{"compound": "SiI₃OCH(CH₃)₂(ads) → CH₃CH(CH₃)O(ads) + SiI₃(ads) on C54-phase TiSi₂(111) with Si termination", "method": "harmonic transition-state theory on RPBE//rev-vdW-DF2", "remark": "only an estimate, as no saddle converged; the reactant is unbound in this method, so this means little", "log10 of the forward rate constant in s⁻¹ (200 °C)": 1.0, "log10 of the forward rate constant in s⁻¹ (300 °C)": 3.1, "log10 of the forward rate constant in s⁻¹ (400 °C)": 4.5}
{"compound": "the reaction H2* → 2 H* on Mo(110)", "method": "harmonic transition-state theory on rev-vdW-DF2", "remark": "this method missed its lab check on barriers; it probably has a faster way to split", "log10 of the forward rate constant in s⁻¹ (200 °C)": 12.9, "log10 of the forward rate constant in s⁻¹ (300 °C)": 13.0, "log10 of the forward rate constant in s⁻¹ (400 °C)": 13.0, "log10 of the backward rate constant in s⁻¹ (300 °C, per site at unit coverages)": 4.7, "log10 of the reaction probability per collision from the gas (300 °C)": 0.0}